Compound; Space group; experiment; Method; Result
NaRh2O4H; P-3m1; -; r2SCAN; "density ρ 6.14 g/cm³; energy above the convex hull of competing phases 26 meV atom⁻¹; cohesive energy per atom 4.37 eV per atom"
BaHf3P4; R-3m; -; r2SCAN; "density ρ 7.94 g/cm³; energy above the convex hull of competing phases 41 meV atom⁻¹; cohesive energy per atom 5.68 eV per atom; electronic density of states at the Fermi level N(E_F) 0.25 per eV per atom"
KNO2 (potassium nitrite); Imm2; KNO2 (phase not stated): density 1.9 g/cm³ (293 K, from specific gravity); r2SCAN; "density ρ 1.92 g/cm³; energy above the convex hull of competing phases 17 meV atom⁻¹; cohesive energy per atom 3.81 eV per atom"
Ba(BH4)Br; R3m; -; r2SCAN; "density ρ 3.45 g/cm³; energy above the convex hull of competing phases 1 meV atom⁻¹; cohesive energy per atom 3.61 eV per atom"
Ba2Pd2Ge; Fdd2; -; r2SCAN; "density ρ 7.08 g/cm³; energy above the convex hull of competing phases 19 meV atom⁻¹; cohesive energy per atom 3.94 eV per atom; electronic density of states at the Fermi level N(E_F) 0.07 per eV per atom"
Sr2Hg; Pnma; -; r2SCAN; "density ρ 5.43 g/cm³; energy above the convex hull of competing phases 18 meV atom⁻¹; cohesive energy per atom 1.75 eV per atom; electronic density of states at the Fermi level N(E_F) 0.97 per eV per atom"
NaPdTl2; Fm-3m; -; r2SCAN; "density ρ 10.49 g/cm³; energy above the convex hull of competing phases 43 meV atom⁻¹; cohesive energy per atom 2.51 eV per atom; electronic density of states at the Fermi level N(E_F) 0.34 per eV per atom"
Li4(BH4)Cl3; P63mc; -; r2SCAN; "density ρ 1.43 g/cm³; cohesive energy per atom 3.35 eV per atom"